Formula, Case, Functional, Remark, Orders of magnitude by which uptake on Cu(111) is faster than on SiO2 at 150 °C
clean (111) surface of copper in comparison with amorphous SiO2 bearing 4.1 OH per square nanometer, "initial uptake of Si(NCO)4 with no inhibitor, precursor partial pressure 10 Pa", transition-state theory on optB88-vdW//r²SCAN+rVV10 (no better than guessing on published processes), "r2SCAN+rVV10 missed its lab check on sticking probabilities; first steps on ideal surfaces, not a film's selectivity; one patch of a glass that a learned potential made; the reference surface relaxed to a lower form; the slab has a lower form; this approach missed its lab check on selectivity; uptake on Cu(111) may be too high", -3.2